According to r2SCAN, a substitutional phosphorus impurity at the silicon site neighboring a vacant oxygen site (P_Si–Va_O) in alpha-quartz silicon(IV) oxide (charge -1) (remark: such values missed their lab check) has an initial-state O 1s core-level binding energy shift relative to the pristine crystal for an atom 1.6 Å from the defect center of -0.66 eV, an initial-state O 1s core-level binding energy shift relative to the pristine crystal for an atom 1.7 Å from the defect center of -0.54 eV, an initial-state O 1s core-level binding energy shift relative to the pristine crystal for an atom 2.2 Å from the defect center of -2.22 eV, an initial-state O 1s core-level binding energy shift relative to the pristine crystal for an atom 2.9 Å from the defect center of -2.13 eV, an initial-state O 1s core-level binding energy shift relative to the pristine crystal for an atom 3.0 Å from the defect center of -1.34 eV and an initial-state O 1s core-level binding energy shift relative to the pristine crystal for an atom 3.1 Å from the defect center of -1.39 eV.
At the RPBE//r²SCAN+rVV10 level, bis(diethylamino)silane adsorbed on clean W(110) (1.13 nm² cell) (remark: not checked against measurements; crowded by its periodic images) shows a molecular adsorption energy, E(surface + molecule) − E(surface) − E(molecule) of -1.37 eV.